DFT results

| crystal | space group | case | functional | remark | result |
|---|---|---|---|---|---|
| NaFeO2 | Pc | Sn substituting for Fe, 1 in 8 | optB88-vdW | - | net spin moment of the cell 4 μB; largest spin moment on one atom 3.622 μB |
| Sr₂AgAuO₄ | C2/m | neutral silver on the strontium site, supercell size: 24 atoms | DFT-PBEsol | doubtful: the moment doesn't fit the electron count, so bands are partly filled on this k-mesh | net spin moment of the cell 0.680 μB; largest spin moment on one atom 0.162 μB |
| CrGaSe₃ | Cc | titanium on the chromium site, substitution level 1/6 | rVV10 | - | net spin moment of the cell 16 μB; largest spin moment on one atom 2.982 μB |
| AgCu2PS4 | Pmn21 | Zr substituting for Ag, 1 in 4 | DFT-r2SCAN | - | net spin moment of the cell 1 μB; largest spin moment on one atom 0.223 μB |
| Li4Ca3Si2N6 | C2/m | neutral Li vacancy, 30-atom cell | GAM | doubtful: the moment doesn't fit the electron count, so bands are partly filled on this k-mesh | net spin moment of the cell 0.525 μB; largest spin moment on one atom 0.058 μB |
| UNI | - | neutral uranium vacancy in a sheet, supercell size: 24 atoms | DFT-PBEsol | - | net spin moment of the cell 10 μB; largest spin moment on one atom 1.238 μB |
| Ir₂HgO₆ | P3̄1m | neutral iridium vacancy, supercell size: 27 atoms | DFT-r2SCAN | doubtful: two programs disagree under PBEsol | net spin moment of the cell 1.724 μB |
| La2C2N4O | C2/c | P substituting for O, 1 in 6 | vdW-DF-C09 | - | net spin moment of the cell 1 μB; largest spin moment on one atom 0.490 μB |